DFT results

scandium copper indium oxide (ScCu₂InO₄) (C2/m)
functional: SevenNet-l3i5 (machine-learned potential)
K_0: 124 GPa

cubic zirconium(IV) carbide
functional: SevenNet-0 (machine-learned potential)
K_0: 243 GPa
observed: bulk modulus 206 GPa (298 K)

SrRu2HfO6 (Fm-3m)
functional: SevenNet-0 (machine-learned potential)
K_0: 195 GPa

indium aluminum nitride (In₄AlN₅) (R3m)
functional: PET-OMAD-S (machine-learned potential)
K_0: 140 GPa

lanthanum zinc silicide (LaZn₃Si₂) (P6/mmm)
functional: PET-MAD-S 1.6 (machine-learned potential)
K_0: 86 GPa

Al₂AsSb (P4̄m2)
functional: r²SCAN
K_0: 64 GPa

TiSi₄C₅ (I4̄m2)
functional: PET-OMat-S (machine-learned potential)
K_0: 192 GPa

Cu (copper)
functional: PBE
K_0: 143 GPa
observed: bulk modulus 133 GPa (fcc)

lead cadmium selenide (PbCdSe₂) (R3̄m)
functional: SevenNet-l3i5 (machine-learned potential)
K_0: 58 GPa

intermetallic Mn₃Ir₂Al₃ (P6̄m2)
functional: SevenNet-0 (machine-learned potential)
K_0: 143 GPa

InB3N4 (P3m1)
functional: PBE
K_0: 246 GPa

cadmium magnesium cobalt oxide (Cd₃MgCo₂O₆) (P31m)
functional: PET-OMat-S (machine-learned potential)
remark: not the ground state
K_0: 103 GPa